Q: What does HSE06 hybrid DFT give for P2Se in C2/m, no. 12?
A: The calculated band gap is 1.08 eV.

Q: What does HSE06 hybrid DFT give for Y3Ga5TiO14 in P321, no. 150?
A: The calculated band gap is 4.96 eV.

Q: What does HSE06 hybrid DFT give for KPaBr5 in C2/c?
A: The calculated band gap is 3.23 eV.

Q: What does r²SCAN+rVV10 give for ZrI2 in P-1, no. 2?
A: The calculated band gap is 0.69 eV.
When ZrI2 (α (β-MoTe2 type), P21/m) is measured, the band gap is 0.1 eV (approximate, electrical).

Q: What does HSE06 hybrid DFT give for CaRu(BO3)2 in R-3, no. 148?
A: The calculated band gap is 2.13 eV.

Task: estimate the HSE06 hybrid DFT result for PdPt7Ge2Bi2 in I4/mmm, no. 139.
Answer: calculated band gap 0.00 eV

Task: estimate the HSE06 hybrid DFT result for Ba2Cu2RuO6 in C2/m, no. 12.
Answer: calculated band gap 0.46 eV

Task: estimate the HSE06 hybrid DFT result for K4LiCu3F12 in Im-3m.
Answer: calculated band gap 1.14 eV

Task: estimate the HSE06 hybrid DFT result for Na4Ge2Te5 in P-1, no. 2.
Answer: calculated band gap 1.74 eV

Q: What does HSE06 hybrid DFT give for La4As2O4S5 in P1, no. 1?
A: The calculated band gap is 2.63 eV.

Task: estimate the HSE06 hybrid DFT result for C13H24ClNO in P-1.
Answer: calculated band gap 5.20 eV

Task: estimate the r²SCAN+rVV10 result for Ag(BF4)2 in C2/m.
Answer: calculated band gap 0.95 eV

Q: What does HSE06 hybrid DFT give for Ca2ZrMoO6 in P-1?
A: The calculated band gap is 1.29 eV.

Task: estimate the HSE06 hybrid DFT result for LaCuI in P-3m1, no. 164.
Answer: calculated band gap 0.00 eV

Task: estimate the HSE06 hybrid DFT result for C2H6AlCl3Te in Pbcm, no. 57.
Answer: calculated band gap 4.96 eV

Task: estimate the HSE06 hybrid DFT result for CeNd2PmN4 in P2/m, no. 10 (remark: 4f levels left out).
Answer: calculated band gap 0.00 eV